Crystal  System  Functional  Remark  Energy of the highest occupied state of the initial slab, referenced to vacuum [eV]  Slab conduction band minimum (CBM) including surface states, relative to vacuum, before reaction [eV]  E$_{HOMO}$ of the reacted slab (E$_{vac}$ = 0, any gas product removed) [eV]  Lowest unoccupied eigenvalue of the reacted slab, referenced to the vacuum level, with no gas-phase products present [eV]
OH-terminated SiO$_{2}$(101) (α-cristobalite, single silanols, 4.9 OH nm⁻²)  etch step (*O)SiF3 + HCOOH(g) → *OH + SiF3(OCHO)(g) (HCOOH breaking the last Si-O back bond; once the site has reacted with 2 HF), 1.63 nm² cell  r²SCAN+rVV10  -  -8.26  -1.62  -7.94  -1.46
slab of Si(110) whose top-layer atoms are each capped with one H  etch step (*Si)(*SiH)Si(OH)2 + H2O(g) + NH3(g) → (*SiH)Si(OH)3 + *SiH + NH3(g) (H2O breaking the Si-Si back bond, with NH3 as the proton's relay; once the site has reacted with 1 H2O), 1.25 nm² cell  r²SCAN+rVV10  its k-points omit Γ, so the gap may be too wide  -5.18  -3.14  -5.36  -3.24